Computed values

| Formula | Symmetry | System | Theory | Remark | Result |
|---|---|---|---|---|---|
| BaSrRh4Ge4 | #12 | neutral native rhodium interstitial (Rh(i)), simulation box of 30 atoms | DFT-PBEsol | - | density of electronic states g(E) within roughly 0.4 eV on either side of the Fermi level 0.358 states/eV per atom |
| TiNbAl6 | #12 | neutral niobium antisite on the aluminum site (Nb(Al)) (next to 8 Al, 3 Nb and 1 Ti), simulation box of 24 atoms | DFT (LDA) | - | density of electronic states g(E) within roughly 0.4 eV on either side of the Fermi level 0.375 states/eV per atom |
| ThCr2Si2-type BaRu2As2 | I4/mmm | Sb substituting for As, 1 in 10 | DFT-PBEsol | - | density of electronic states g(E) within roughly 0.4 eV on either side of the Fermi level 0.413 states/eV per atom |
| In2V2O3S3 | #5 | - | DFT-r2SCAN | - | density of electronic states g(E) within roughly 0.4 eV on either side of the Fermi level 0.255 states/eV per atom; spin polarization near EF 96.16 %; largest on-site spin moment 1.457 μ_B |
| BaPtSi3 | #107 | calcium substitutional on barium (Ca(Ba)), 1 out of 5 | DFT-PBEsol | - | density of electronic states g(E) within roughly 0.4 eV on either side of the Fermi level 0.315 states/eV per atom |
| TaMoSe4 | #164 | bismuth substitutional on selenium (Bi(Se)) (site 1 of 4), 12.5% Bi doping | DFT-r2SCAN | doubtful: the average over energy may be far from the value at the Fermi level itself, and can even change the other way | density of electronic states g(E) within roughly 0.4 eV on either side of the Fermi level 0.273 states/eV per atom |
| CsScBr2Cl | #123 | - | WC+SOC | - | density of electronic states g(E) within roughly 0.4 eV on either side of the Fermi level 0.524 states/eV per atom |
| CGe4Si7 | #8 | neutral silicon vacancy (V(Si)) (site 3 of 7), simulation box of 36 atoms | DFT (LDA) | - | density of electronic states g(E) within roughly 0.4 eV on either side of the Fermi level 0.161 states/eV per atom |